crystal, case, theory, remark, energy of the molecular precursor state relative to the gas-phase molecule plus the empty glass [eV]
hydrogenated amorphous silicon carbonitride (SiCN:H) with 39% H (modelled as Si36N22C28H54), "reaction Si-N + H2S → Si-SH + H-N of one molecule with one Si-N bond, at one 1.81 Å bond picked as typical, with the attacked Si bonded to 1 H, 1 N and 2 C, and the leaving N to 3 Si at angles of 109° and 123° to the bond", rev-vdW-DF2 on r²SCAN+rVV10 geometries, not checked against measurements; the glass is a bond-switching model; includes a lasting rearrangement of the glass, 0.03